Task: estimate the PBEsol result for Pd2AgBi (Fm-3m).
Answer: lowest zone-centre optic mode frequency (negative when imaginary) 106.2 1/cm

Task: estimate the PBEsol result for WTi (Pm-3m) (biaxially strained by +0.5% in the (001) plane).
Answer: lowest zone-centre optic mode frequency (negative when imaginary) 243.2 1/cm

Task: estimate the SevenNet-l3i5 (machine-learned potential) result for tetragonal CsO2 (biaxially strained by +2% in the (001) plane).
Answer: lowest zone-centre optic mode frequency (negative when imaginary) 78.55 1/cm

Task: estimate the PBE result for chalcopyrite GaCuSe2 (under 2 GPa).
Answer: lowest zone-centre optic mode frequency (negative when imaginary) 59.77 1/cm

Task: estimate the SevenNet-l3i5 (machine-learned potential) result for Ge6SiO8 (P63mc).
Answer: lowest zone-centre optic mode frequency (negative when imaginary) -148.4 1/cm

Task: estimate the PET-OMat-S (machine-learned potential) result for SrCu2O3 (Cmmm) (at 4.5 GPa).
Answer: lowest zone-centre optic mode frequency (negative when imaginary) 109.7 1/cm

Task: estimate the MACE-MPA-0 (machine-learned potential) result for BiNbLi2O6 (R3).
Answer: lowest zone-centre optic mode frequency (negative when imaginary) 101.4 1/cm

Task: estimate the SevenNet-l3i5 (machine-learned potential) result for Pb2Si2CGe3 (Cmm2).
Answer: lowest zone-centre optic mode frequency (negative when imaginary) 39.41 1/cm